Calculated properties

We ran r2SCAN+rVV10 on C9H9Cl2N3O3S (space group P-1, triclinic) and found that its hole mass (at 26° from [111]) is 9.2 m_e and its hole mass (at 13° from a) is 34 m_e.
When VMo4 (space group R-3m, rhombohedral) is calculated with r2SCAN, the resistivity times mean free path along worst axis is 8.12 ×10⁻¹⁶ Ω m².
We ran r2SCAN+rVV10 on TlCoZrSe3 (space group P21/m) and found that its mean electron mass is 0.88 m_e.
We ran r2SCAN on double perovskite La2MgRhO6 and found that its field gradient Vzz (La) is -10.5 ×10²¹ V/m², its field gradient's asymmetry (La) is 0.62, its quadrupole coupling size (La) is 52.3 MHz, its highest NQR line (La) is 10.7 MHz, its field gradient Vzz (Mg) is 0.43 ×10²¹ V/m² and its field gradient's asymmetry (Mg) is 0.81.
We ran r2SCAN+rVV10 shifted to the HSE06 gap on NbBr2F2 (space group Immm, orthorhombic) and found that its refractive index at long wavelengths is 2.11, its electronic permittivity is 4.45, its refractive index at 589 nm is 2.23, its birefringence at long wavelengths is 0.553, its birefringence at 589 nm is 0.735 and its Abbe number is 11.
When C11H12Cl2 (space group P-1, triclinic) is calculated with r2SCAN+rVV10, the electrons per atom (filled shells, C 2p) is 3.1, the electrons per atom (filled shells, H 1s) is 0.7, the band centre from the valence band top (filled shells, H 1s) is -4.78 eV, the electrons per atom (filled shells, Cl 3p) is 5.1 and the band centre from the valence band top (filled shells, Cl 3p) is -2.77 eV.
When SiC (phase not stated) is measured, the electron mass is 0.6 m_e. We ran r2SCAN on SiC (space group P42/mnm) and found that its mean electron mass is 0.37 m_e.
We ran r2SCAN on CuZnS2 (space group R3m) and found that its unscreened plasma energy of free electrons is 3.67 eV, its least unscreened plasma energy over polarisations is 3.12 eV, its lowest plasmon is 2.01 eV, its width of clear window above plasmon is 2.17 eV, its plasmonic quality −ε1/ε2 at 633 nm is 0.39 and its sunlight absorbed by an opaque piece is 50 %.
We ran r2SCAN+rVV10 on Cs2GeSe4 (space group C2/m, monoclinic) and found that its elastic constant (C46) is -0.9 GPa.
When ScZr2Zn2 (space group P4/mbm, tetragonal) is calculated with r2SCAN, the energy of formation is -0.2 eV/atom.
When MgPd5 (space group Cmmm, orthorhombic) is calculated with r2SCAN, the electrons per atom (filled shells, Pd 4d) is 9.4 and the band centre from the Fermi level (filled shells, Pd 4d) is -2.51 eV.
We ran r2SCAN+rVV10 on RbAgZn2Cl6 (space group C2/c, monoclinic) and found that its distance to the next valence band is 0.00 eV.
We ran r2SCAN on Ta2Nb10InSn3 (space group Pmmm, orthorhombic) and found that its states at the Fermi level per eV per atom of its element (Ta 5d) is 1.30, its states at the Fermi level per eV per atom of its element (Nb 4d) is 1.49, its states at the Fermi level per eV per atom of its element (In 5s) is 0.032, its states at the Fermi level per eV per atom of its element (In 5p) is 0.48, its states at the Fermi level per eV per atom of its element (Sn 5s) is 0.037 and its states at the Fermi level per eV per atom of its element (Sn 5p) is 0.33.
We ran r2SCAN on Mg2Ir3PdSi4 (space group P-4m2, tetragonal) and found that its unscreened plasma energy of free electrons is 4.06 eV, its least unscreened plasma energy over polarisations is 2.92 eV, its lowest plasmon is 19.66 eV, its plasmonic quality −ε1/ε2 at 633 nm is 0.27, its sunlight absorbed by an opaque piece is 38 % and its daylight through a 10 nm film is 23 %.
We ran r2SCAN+rVV10 on CrSb3S8 (space group R-3m, rhombohedral) and found that its bulk modulus is 38 GPa.
When RhPdSb (space group P4/nmm, tetragonal) is calculated with r2SCAN, the colour CIELAB (L*) is 81, the colour CIELAB (a*) is 0.00, the colour CIELAB (b*) is 7 and the colour CIELAB (C*) is 7.
We ran r2SCAN on FeNiAl2 (space group P4/mmm, tetragonal) and found that its nearest neighbours (Fe–Al) is 2.46 Å and its nearest neighbours (Ni–Al) is 2.51 Å.
When LuCrOS2 (space group C2/m, monoclinic) is calculated with r2SCAN, the energy of formation is -2.2 eV/atom.
We ran r2SCAN on the Mössbauer hyperfine parameters of 121Sb in Zr5AgSb3 (space group P63/mcm, hexagonal) and found that its isomer shift against InSb (Sb) is 2.00 mm/s, its quadrupole coupling (Sb) is -1.37 mm/s, its field gradient Vzz (Sb) is 3.12 ×10²¹ V/m² and its field gradient's asymmetry (Sb) is 0.27.
We ran HSE06 on C30H20Co2N6O8 (space group P-1, triclinic) and found that its calculated band gap is 3.2 eV.
We ran r2SCAN on Rh3Pt5 (space group Cmmm) and found that its nearest neighbours (Rh–Pt) is 2.73 Å, its nearest neighbours (Rh–Rh) is 2.74 Å and its nearest neighbours (Pt–Pt) is 2.75 Å.
When Hf2TaNbC4 (space group P2/m) is calculated with r2SCAN, the nearest neighbours (Ta–C) is 2.24 Å, the nearest neighbours (Nb–C) is 2.25 Å and the nearest neighbours (Hf–C) is 2.29 Å.
When MgGa2Br2Cl6 (space group P-3, trigonal) is calculated with r2SCAN+rVV10, the band centre from the valence band top (filled shells, Cl 3p) is -2.61 eV.
We ran r2SCAN + spin-orbit coupling on antiperovskite Ca3PN (space group Pnma, orthorhombic) and found that its r2SCAN gap with the coupling is 1.56 eV.
We ran r2SCAN+rVV10 on BaSr2MgSe4 (space group Cmcm, orthorhombic) and found that its electrons per atom (filled shells, Ba 5p) is 6.0, its band centre from the valence band top (filled shells, Ba 5p) is -12.61 eV, its electrons per atom (filled shells, Se 4p) is 5.5 and its band centre from the valence band top (filled shells, Se 4p) is -1.37 eV.
We ran r2SCAN shifted to the HSE06 gap on Na3Cu(CO3)(PO4) (space group P21/m, monoclinic) and found that its refractive index at 589 nm (at 20° from a) is 1.57, its refractive index at 589 nm (at 5° from b) is 1.63 and its refractive index at 589 nm (at 22° from c) is 1.65.
We ran r2SCAN on PrZn3As3 (space group P63/mmc, hexagonal) and found that its mean electron mass is 0.44 m_e.
When RbNiAsBr6 (space group P312, trigonal) is calculated with r2SCAN+U+rVV10, the energy of formation is -0.8 eV/atom.
We ran r2SCAN on Ca5Zn6 (space group Cmmm, orthorhombic) and found that its mean Bader charge (Ca) is 1.32 e and its mean Bader charge (Zn) is -1.10 e.
When Ca2MgUS6 (space group P21/c, monoclinic) is calculated with r2SCAN, the volume is 23 Å³/atom.
When VCo2Ni (space group P4/mmm, tetragonal) is calculated with r2SCAN, the elastic constant (C11) is 355 GPa, the elastic constant (C12) is 151 GPa, the elastic constant (C13) is 151 GPa, the elastic constant (C33) is 259 GPa, the elastic constant (C44) is 176 GPa and the elastic constant (C66) is 179 GPa.
When Au5Bi2Sb2 (space group C2/m, monoclinic) is calculated with r2SCAN+rVV10, the quadrupole coupling size (Sb) is 169 MHz and the highest NQR line (Sb) is 50.1 MHz.